Computed values

HSE06 on r2SCAN geometries run on carborundum (SiC) (space group #186), vanadium on the silicon sublattice at the Si core of a basal 30° Shockley partial, 4H polytype, Burgers vector 1/3⟨1-100⟩, line along ⟨11-20⟩, glide plane (0001), core structure: glide set, with its core atoms paired along the line, one defect per 12.3 Å of line (remark: the same calculation in r2SCAN missed its lab check in Si) finished: Eb to the dislocation (q = 0, Eb > 0 attractive) = 0.65 eV, Eb to the dislocation (q = +1, Eb > 0 attractive) = 0.43 eV, Eb to the dislocation (q = -1, Eb > 0 attractive) = 0.70 eV
r2SCAN meta-GGA run on elemental silicon (Si) (space group #227), substitutional B on the Si site at the 90° Shockley partial dislocation, Burgers vector 1/6⟨112⟩, line along ⟨110⟩, glide plane (111), core structure: glide set, with the double-period reconstruction, one defect per 15.4 Å of line (remark: this method missed its lab check) finished: defect–dislocation interaction energy, attraction counted as positive, Fermi energy 0.07 eV above the valence band edge = 0.40 eV, defect–dislocation interaction energy, attraction counted as positive, Fermi energy 0.59 eV above the valence band edge = 0.40 eV
r2SCAN meta-GGA run on gallium mononitride (GaN) (space group #186), Cr replacing Ga at a screw-type threading dislocation with a c-type Burgers vector, [0001] Burgers vector, [0001] line, energetically preferred core among those found, defect–defect distance along the line 10.4 Å (remark: this method missed its lab check in Si; an electronic state is unsure) finished: defect–dislocation interaction energy, attraction counted as positive, Fermi energy 1.02 eV above the valence band edge = 1.08 eV, defect–dislocation interaction energy, attraction counted as positive, Fermi energy 2.25 eV above the valence band edge = 1.39 eV
HSE06 on r2SCAN geometries run on GaAs (space group F-43m), Mg on Ga's site at the As core of the 90° Shockley partial, Burgers vector 1/6⟨112⟩, line along ⟨110⟩, glide plane (111), core structure: glide set, with the double-period reconstruction, one defect per 16.0 Å of line (remark: the same calculation in r2SCAN missed its lab check in Si; includes the potential of a charged line, which depends on the cell) finished: Eb to the dislocation (q = -1, Eb > 0 attractive) = 0.79 eV
DFT (PBEsol) run on Mo (space group Im-3m), interstitial Cl at the 1/2⟨111⟩ edge dislocation, Burgers vector 1/2⟨111⟩, line along ⟨112⟩, glide plane (110), one defect per 7.7 Å of line (remark: the same calculation in r2SCAN missed its lab check in other metals) finished: Eb to the dislocation, positive if attractive = 4.79 eV
RPBE on PBEsol geometries run on Rh (space group Fm-3m), Bi on Rh's site at the 1/2⟨110⟩ 60° dislocation, Burgers vector 1/2⟨110⟩, line along ⟨110⟩, glide plane (111), one defect per 8.0 Å of line (remark: the same calculation in r2SCAN missed its lab check in other metals) finished: Eb to the dislocation, positive if attractive = 0.90 eV
RPBE on PBEsol geometries run on W (space group Im-3m), Mo on W's site at the 1/2⟨111⟩ 71° mixed dislocation, Burgers vector 1/2⟨111⟩, line along ⟨111⟩, glide plane (110), one defect per 8.2 Å of line (remark: the same calculation in r2SCAN missed its lab check) finished: Eb to the dislocation, positive if attractive = 0.11 eV
HSE06 on r2SCAN geometries run on germanium (Ge) (space group #227), substitutional Sn on the Ge site at the 90° Shockley partial dislocation, Burgers vector 1/6⟨112⟩, line along ⟨110⟩, glide plane (111), core structure: glide set, with the single-period reconstruction, one defect per 16.1 Å of line (remark: the same calculation in r2SCAN missed its lab check in Si; an electronic state is unsure) finished: defect–dislocation interaction energy, attraction counted as positive, Fermi energy 0.04 eV above the valence band edge = 0.35 eV, defect–dislocation interaction energy, attraction counted as positive, Fermi energy 0.61 eV above the valence band edge = 0.35 eV